DFT results

SbSeCl [Pnma]; r2SCAN + spin-orbit coupling; spin-splitting energy ΔE (VB): 0.00 meV; spin-splitting coefficient αVB: 0.00 eV Å; CB spin splitting: 0.00 meV; linear spin-splitting coefficient of the conduction band: 0.00 eV Å
CaPd5P2 [Immm]; r2SCAN; product of resistivity and electron mean free path along the least favourable axis: 21.2 ×10⁻¹⁶ Ω m²
NaSrCrF6 [P2_1/c]; r2SCAN+U shifted to the HSE06 gap; long-wavelength limit of the optical refractive index n∞: 1.46; ion-clamped dielectric constant: 2.14; real refractive index (589 nm): 1.47; Δn (long-wavelength limit): 0.012; birefringence (λ = 589 nm): 0.013; V-number: 80
Pd6Zn2P [P-62m]; r2SCAN; closest Pd–P contact distance: 2.35 Å; closest Pd–Zn contact distance: 2.58 Å